Relaxed structures from a DFT study of Cl on Se's site next to O on Se's site in WSe2 (P63/mmc); 2H polytype, at the measured lattice

They can include metastable forms, forms that only their symmetry keeps from distorting, and reference structures, such as a clean host or a free molecule. Many lattices were held, and may come from another functional. Learned potentials proposed many of the starting structures, and made any amorphous part.

A supercell with the defect (1 Cl, 1 O, 46 Se and 24 W atoms, charge +1), relaxed in r2SCAN:
72
Lattice="-9.846 5.6846 0 -9.846 -5.6846 0 3.282 0 12.96" pbc="T T T"
Se -8.197 -4.738 1.577
Se -13.12 -1.899 1.583
Se -9.838 -1.898 1.582
Se -6.557 -1.898 1.583
Se -3.274 -1.898 1.585
Se -14.761 0.944 1.581
Se -11.48 0.943 1.582
Se -8.198 0.944 1.582
Se -4.914 0.944 1.583
Se -1.634 0.943 1.586
Se -9.841 3.785 1.58
Se -6.555 3.784 1.576
W -9.834 -3.794 3.248
W -6.556 -3.794 3.246
W -14.762 -0.951 3.246
W -11.477 -0.95 3.248
W -8.196 -0.95 3.248
W -4.914 -0.949 3.249
W -13.119 1.892 3.248
W -9.837 1.893 3.247
W -6.555 1.895 3.246
W -3.273 1.892 3.25
W -8.195 4.735 3.238
W -1.63 -0.951 3.251
Se -8.196 -4.749 4.911
Se -13.122 -1.897 4.913
Se -9.837 -1.899 4.913
Se -6.557 -1.9 4.914
Se -3.274 -1.899 4.915
Se -14.762 0.944 4.912
Se -11.478 0.945 4.913
Se -8.197 0.946 4.913
Se -4.917 0.947 4.914
Se -1.63 0.944 4.915
Se -9.83 3.79 4.911
Se -6.562 3.791 4.911
Se -11.492 -0.946 8.04
Se -8.21 -0.925 8.049
Se -4.929 -0.943 8.041
Se -13.149 1.889 8.049
Se -3.27 1.888 8.048
Se -9.794 -3.843 8.061
Se -6.625 -3.844 8.064
Se -14.853 -0.965 8.064
Se -1.57 -0.965 8.06
Se -9.83 1.975 8.061
Se -6.589 1.975 8.063
O -8.21 4.74 8.768
W -13.141 -1.898 9.709
W -9.846 -1.897 9.709
W -6.577 -1.897 9.71
W -3.281 -1.894 9.709
W -14.801 0.935 9.721
W -1.616 0.932 9.717
W -11.491 0.958 9.709
W -8.211 0.983 9.719
W -4.928 0.959 9.709
W -8.214 -4.826 9.76
W -9.772 3.841 9.761
W -6.65 3.836 9.759
Se -9.83 -3.785 11.386
Se -6.591 -3.788 11.386
Se -14.784 -0.965 11.385
Se -1.637 -0.962 11.387
Se -11.492 -0.945 11.369
Se -8.21 -0.93 11.374
Se -4.928 -0.942 11.37
Se -13.142 1.893 11.372
Se -9.86 1.917 11.387
Se -6.557 1.916 11.385
Se -3.271 1.89 11.375
Cl -8.211 4.741 11.479

A supercell with the defect (1 Cl, 1 O, 46 Se and 24 W atoms, charge +1), relaxed in HSE06:
72
Lattice="-9.846 5.6846 0 -9.846 -5.6846 0 3.282 0 12.96" pbc="T T T"
Se -8.195 -4.74 1.589
Se -13.118 -1.9 1.594
Se -9.836 -1.9 1.594
Se -6.555 -1.9 1.594
Se -3.272 -1.9 1.598
Se -14.758 0.942 1.593
Se -11.477 0.942 1.594
Se -8.196 0.942 1.593
Se -4.912 0.941 1.595
Se -1.631 0.941 1.598
Se -9.839 3.784 1.593
Se -6.552 3.783 1.589
W -9.833 -3.795 3.247
W -6.554 -3.796 3.245
W -14.76 -0.953 3.246
W -11.476 -0.952 3.247
W -8.194 -0.951 3.247
W -4.913 -0.952 3.249
W -13.117 1.889 3.248
W -9.835 1.891 3.247
W -6.553 1.892 3.245
W -3.27 1.89 3.249
W -8.193 4.733 3.239
W -1.628 -0.953 3.251
Se -8.194 -4.75 4.898
Se -13.119 -1.899 4.9
Se -9.835 -1.899 4.899
Se -6.555 -1.902 4.9
Se -3.272 -1.901 4.902
Se -14.761 0.942 4.899
Se -11.475 0.943 4.901
Se -8.194 0.944 4.899
Se -4.914 0.945 4.9
Se -1.628 0.943 4.902
Se -9.829 3.788 4.898
Se -6.559 3.788 4.897
Se -9.797 -3.837 8.076
Se -6.627 -3.839 8.077
Se -14.852 -0.963 8.078
Se -1.575 -0.964 8.074
Se -11.494 -0.944 8.056
Se -8.213 -0.923 8.061
Se -4.931 -0.941 8.055
Se -13.152 1.89 8.062
Se -3.271 1.889 8.06
Se -9.835 1.975 8.075
Se -6.588 1.975 8.077
O -8.213 4.742 8.775
W -13.143 -1.898 9.71
W -9.846 -1.894 9.711
W -6.58 -1.894 9.711
W -3.283 -1.893 9.711
W -14.802 0.938 9.722
W -1.619 0.935 9.719
W -11.494 0.96 9.711
W -8.213 0.984 9.719
W -4.928 0.961 9.711
W -8.216 -4.828 9.76
W -9.772 3.843 9.761
W -6.655 3.84 9.759
Se -9.832 -3.783 11.375
Se -6.594 -3.785 11.373
Se -14.787 -0.962 11.372
Se -1.639 -0.96 11.374
Se -11.495 -0.944 11.359
Se -8.212 -0.928 11.363
Se -4.93 -0.94 11.359
Se -13.144 1.895 11.363
Se -9.862 1.919 11.375
Se -6.559 1.918 11.372
Se -3.273 1.891 11.365
Cl -8.213 4.742 11.456

A supercell with the defect (1 Cl, 1 O, 46 Se and 24 W atoms, charge +1), relaxed in PBEsol:
72
Lattice="-9.846 5.6846 0 -9.846 -5.6846 0 3.282 0 12.96" pbc="T T T"
Se -8.193 -4.738 1.572
Se -13.115 -1.901 1.578
Se -9.833 -1.898 1.577
Se -6.552 -1.898 1.578
Se -3.271 -1.899 1.582
Se -14.755 0.944 1.576
Se -11.477 0.942 1.577
Se -8.193 0.942 1.576
Se -4.908 0.942 1.578
Se -1.63 0.942 1.583
Se -9.836 3.784 1.575
Se -6.549 3.783 1.57
W -9.83 -3.794 3.246
W -6.551 -3.795 3.244
W -14.756 -0.952 3.243
W -11.473 -0.952 3.247
W -8.191 -0.951 3.246
W -4.91 -0.951 3.249
W -1.626 -0.953 3.25
W -13.114 1.89 3.247
W -9.832 1.891 3.245
W -6.549 1.892 3.244
W -3.268 1.891 3.249
W -8.189 4.733 3.235
Se -8.191 -4.748 4.91
Se -13.117 -1.898 4.916
Se -9.833 -1.9 4.915
Se -6.553 -1.901 4.915
Se -3.27 -1.901 4.917
Se -14.759 0.942 4.914
Se -11.474 0.943 4.915
Se -8.192 0.945 4.914
Se -4.913 0.945 4.917
Se -1.625 0.942 4.917
Se -9.826 3.788 4.911
Se -6.555 3.788 4.91
Se -11.497 -0.945 8.039
Se -8.215 -0.924 8.048
Se -4.933 -0.942 8.039
Se -13.154 1.889 8.047
Se -3.275 1.889 8.045
Se -9.8 -3.833 8.061
Se -6.628 -3.836 8.065
Se -14.851 -0.964 8.065
Se -1.58 -0.965 8.059
Se -9.84 1.971 8.062
Se -6.59 1.972 8.063
O -8.215 4.742 8.763
W -13.143 -1.898 9.712
W -9.851 -1.893 9.713
W -6.581 -1.893 9.713
W -3.287 -1.894 9.712
W -14.803 0.938 9.724
W -1.622 0.935 9.718
W -11.498 0.957 9.713
W -8.216 0.982 9.721
W -4.931 0.959 9.711
W -8.22 -4.828 9.76
W -9.774 3.844 9.761
W -6.659 3.839 9.76
Se -9.835 -3.782 11.391
Se -6.596 -3.785 11.39
Se -14.787 -0.964 11.389
Se -1.643 -0.961 11.391
Se -11.498 -0.945 11.378
Se -8.214 -0.928 11.382
Se -4.931 -0.94 11.377
Se -13.147 1.894 11.38
Se -9.866 1.918 11.391
Se -6.56 1.916 11.39
Se -3.275 1.889 11.381
Cl -8.215 4.742 11.459

A supercell with the defect (1 Cl, 1 O, 46 Se and 24 W atoms, charge +1), relaxed in RPBE:
72
Lattice="-9.846 5.6846 0 -9.846 -5.6846 0 3.282 0 12.96" pbc="T T T"
Se -8.198 -4.735 1.555
Se -13.12 -1.895 1.56
Se -9.837 -1.896 1.56
Se -6.557 -1.896 1.561
Se -3.274 -1.895 1.565
Se -14.76 0.947 1.56
Se -11.48 0.947 1.56
Se -8.198 0.948 1.56
Se -4.913 0.946 1.562
Se -1.633 0.946 1.565
Se -9.839 3.788 1.56
Se -6.555 3.788 1.555
W -6.556 -3.792 3.249
W -14.761 -0.948 3.249
W -11.477 -0.947 3.249
W -8.195 -0.946 3.249
W -9.835 1.897 3.25
W -6.554 1.898 3.249
W -8.194 4.738 3.242
W -9.833 -3.791 3.25
W -4.913 -0.947 3.251
W -1.628 -0.949 3.254
W -13.118 1.894 3.25
W -3.271 1.895 3.252
Se -8.196 -4.746 4.94
Se -13.121 -1.894 4.939
Se -9.836 -1.894 4.938
Se -6.557 -1.898 4.938
Se -3.274 -1.896 4.941
Se -14.762 0.947 4.939
Se -11.477 0.948 4.938
Se -8.196 0.949 4.939
Se -4.916 0.95 4.939
Se -1.629 0.947 4.941
Se -9.829 3.794 4.94
Se -6.561 3.793 4.938
Se -9.799 -3.84 8.035
Se -6.624 -3.842 8.039
Se -14.846 -0.969 8.039
Se -1.577 -0.968 8.034
Se -11.493 -0.95 8.016
Se -8.21 -0.93 8.024
Se -4.929 -0.946 8.017
Se -13.149 1.886 8.024
Se -3.273 1.886 8.022
Se -9.833 1.967 8.036
Se -6.587 1.966 8.038
O -8.211 4.737 8.73
W -13.14 -1.902 9.708
W -9.847 -1.898 9.708
W -6.576 -1.898 9.709
W -3.283 -1.897 9.709
W -14.799 0.934 9.719
W -1.62 0.931 9.716
W -11.492 0.953 9.708
W -8.212 0.977 9.717
W -4.928 0.954 9.709
W -8.217 -4.825 9.753
W -9.777 3.836 9.755
W -6.647 3.83 9.753
Se -9.833 -3.785 11.407
Se -6.591 -3.789 11.405
Se -14.782 -0.967 11.404
Se -1.639 -0.963 11.408
Se -11.493 -0.948 11.394
Se -8.209 -0.933 11.398
Se -4.927 -0.945 11.395
Se -13.142 1.889 11.395
Se -9.862 1.912 11.407
Se -6.558 1.911 11.407
Se -3.272 1.887 11.4
Cl -8.211 4.738 11.48
